Calculations on the (110) Ga₂NP surface (Pmc2₁, orthorhombic) (d_slab = 15.2 Å) with v2-sregTM yield an electron affinity of 4.21 eV.